Calculations on CuH10C10P2O2I (space group C2) with r2SCAN+rVV10 yield a C44 of 3.8 GPa, a C55 of 4.6 GPa, a C66 of 8.9 GPa, a C15 of -4.9 GPa, a C25 of -1.1 GPa and a C35 of -0.7 GPa.
Calculations on Au2 Pd3 Zn2 (space group C2/m) with r2SCAN yield a C11 of 177 GPa, a C12 of 150 GPa, a C13 of 104 GPa, a C22 of 194 GPa, a C23 of 134 GPa and a C33 of 204 GPa.
Calculations on C14H24Cl2N4O10 (space group P-1) with r2SCAN+rVV10 yield a C45 of -1.1 GPa, a C46 of -0.4 GPa and a C56 of 0.6 GPa.
Calculations on Ir1 Mg1 Nb1 Ru1 (space group F-43m) with r2SCAN yield a C11 of 375 GPa, a C12 of 144 GPa and a C44 of 118 GPa.
With r2SCAN, we obtain for Au2 In2 Sr1 (space group I4/mmm) a C11 of 84.0 GPa, a C12 of 50.6 GPa, a C13 of 61.8 GPa, a C33 of 98.7 GPa, a C44 of 24.1 GPa and a C66 of 21.6 GPa.
Calculations on Sc2Zr3C4 (space group C2/m) with r2SCAN yield a C46 of -3.4 GPa.
With r2SCAN, we obtain for Cr1 Pt1 Rh6 (space group P4/mmm) a C11 of 390 GPa, a C12 of 189 GPa, a C13 of 175 GPa, a C33 of 394 GPa, a C44 of 175 GPa and a C66 of 190 GPa.
Calculations on As2 Cu1 Te1 (space group C2/m) with r2SCAN yield a C44 of 29.3 GPa, a C55 of 45.4 GPa, a C66 of 36.6 GPa, a C15 of 25.0 GPa, a C25 of -5.7 GPa and a C35 of 9.1 GPa.